HSE06 on r2SCAN geometries gives an O atom (bonded to 1 In, 1 Ga and 2 Zn; 3.49 Å from the defect) at interstitial H (charge -1; as H on metal; nearest metals In at 1.7 Å, Zn at 2.5 Å, Ga at 2.7 Å, Ga at 2.7 Å and Ga at 3.6 Å) in amorphous InGaZnO4 (cooled at 3 K/ps) (remark: such values missed their lab check; a learned potential made the glass; usually not the lowest form at this charge; includes a lasting rearrangement of the glass) a quadrupole coupling C_Q of ¹⁷O of 3.49 MHz.